Calculated properties

1. C1 Hf2 Si1 (R-3m, no. 166), -2% biaxial strain in the (0001) plane: PBE (remark: doubtful: the k-mesh, or the interpolation on it, may be too coarse) mean density of states in a window of roughly ±0.2 eV centred on EF 0.346 states/eV per atom, ⟨vF⟩ 5.751 10⁵ m/s
2. Al1 As1 Ni2 (Pmc21, no. 26), +3% biaxial strain in the (100) plane: PW91 mean density of states in a window of roughly ±0.2 eV centred on EF 0.413 states/eV per atom, total energy per atom referenced to zero strain 10.22 meV atom⁻¹, mean in-plane stress σ∥ (positive = tensile) 3.810 GPa
3. Ga1 In1 Se1 Te1 (Ima2, no. 46), +1% uniaxial strain along [100]: PBEsol total energy per atom referenced to zero strain 0.535 meV atom⁻¹, axial stress under uniaxial loading (tensile positive) 0.661 GPa
4. Fe3 Mn1 (P2/m, no. 10), +3.38% shear strain between [001] and [010]: LDA (VWN) mean density of states in a window of roughly ±0.2 eV centred on EF 1.183 states/eV per atom, ⟨vF⟩ 2.563 10⁵ m/s, spin polarization ratio near the Fermi energy 36.84 %, maximum spin magnetic moment on a single atom 2.063 Bohr magnetons